hexagonal Fe1 Nb1 S4 [P-6m2] by GGA-PBEsol -> net magnetization 0.22 μB/atom
orthorhombic O8 Ti2 V1 W1 [Cmm2] by WC -> net magnetization 0.21 μB/atom
rhombohedral Ba1 Ni2 O8 Sb2 [R3] by PW91 -> net magnetization 0.00 μB/atom
tetragonal La1 Mn2 Si2 [I4/mmm] by GGA-PBE -> net magnetization 0.72 μB/atom; vs observed: saturation moment per atom = 0.616 μB (ThCr2Si2 type, powder, 4.2 K, at 20 kOe, Faraday method)
triclinic Cu1 Li2 O8 W2 [P-1], +3% axial strain in the [100] direction by revPBE -> net magnetization 0.08 μB/atom
cubic Co2 Mo1 [Fd-3m], +1.5% axial strain in the [001] direction by BLYP -> net magnetization 0.43 μB/atom
Pb2TiFeO6 [P4/mmm] by WC -> net magnetization 0.34 μB/atom
Hf2V2Pd4Si7 [I4/mmm] by GGA-PBE -> net magnetization 0.04 μB/atom
orthorhombic Cu1 Fe1 La4 O8 [Cmmm], -0.8% equibiaxial strain in (010) by GGA-PBEsol -> net magnetization 0.22 μB/atom
monoclinic S4 Sn1 V1 [P2/m] by rVV10 (remark: not the ground state) -> net magnetization 0.00 μB/atom
NbCo2 [Fd-3m], on the lattice of MoCo2 by r2SCAN meta-GGA -> net magnetization 1.07 μB/atom
spinel CdCr2Se4 [Fd-3m], +1% uniaxial strain along [111] by r2SCAN meta-GGA -> net magnetization 0.86 μB/atom; vs observed: unstrained CdCr2Se4 (spinel, Fd-3m): saturation moment per atom = 0.86 μB (4.2 K)
orthorhombic Ba1 Mn1 O4 Sr1 [Pna21] by r2SCAN meta-GGA -> net magnetization 0.43 μB/atom
tetragonal F5 Fe1 Rb3 [P4/mbm] by r2SCAN meta-GGA -> net magnetization 0.45 μB/atom
rhombohedral Fe1 Ni2 Pt1 [R-3m] by GGA-PBE -> net magnetization 1.06 μB/atom
trigonal Se4 Sn1 V1 [P-3m1], under uniaxial strain of +1.5% in the [11-20] direction, other dimensions fixed by DFT-LDA -> net magnetization 0.19 μB/atom